Simulation summary

Compound  Space group  Theory  Remark  Mixing energy relative to Sb and Ge in the R3̄m structure [meV/atom]
GeSb₃  R3̄m  r²SCAN  doubtful  14.86
Ge₅Sb₃  Pm3̄m  AM05  doubtful: the cell and its end members may not have kept one structure  27.13